{"formula": "K2SnZrSe4", "sg": "P2/m", "case": "neutral Se vacancy (next to 3 K, 1 Sn and 2 Zr), 32-atom cell", "xc": "SOGGA11-X", "remark": "doubtful: a hybrid seldom loses a moment, so this one has probably kept a false state from its start", "calculated widest gap near the Fermi level [eV]": 1.999, "calculated gap between filled and empty levels [eV]": 1.999, "net spin moment of the cell [μB]": 0.000, "largest spin moment on one atom [μB]": 0.252}
{"formula": "Na2HSI", "sg": "P2_1/m", "case": "S-site Cl (ClS), 1 out of 8", "xc": "GAM", "remark": "doubtful: the cell isn't fully relaxed", "calculated widest gap near the Fermi level [eV]": 1.505, "calculated gap between filled and empty levels [eV]": 1.293}